At the r²SCAN-D4//PBE0-D3(BJ) level, gaseous Co(iPrCp)2 (remark: a ground state's spin is unsure) shows an energy of the quartet relative to the doublet of 62.9 kJ/mol.

At the ωB97M(2)//PBE0-D3(BJ) level, gaseous Ta(OH)2 (remark: a ground state's spin is unsure) shows an energy of the quartet relative to the doublet of 4.7 kJ/mol.

At the ωB97M-V//ωB97X-D3(BJ) level, gaseous Ir(NH2NH)F5 (remark: spin-contaminated; strong spin-orbit coupling is left out) shows an energy of the quartet relative to the doublet of 40.8 kJ/mol.